When monoclinic Al3 Cd1 P5 Si1 [P21] is calculated with r2SCAN, the shear modulus is 47 GPa and the Young's modulus is 119 GPa.